Computed values

The (110) surface of CuNi2W in P4/mmm (5.6 Å film) was studied in r²SCAN, where its work function φ equals 4.7 eV.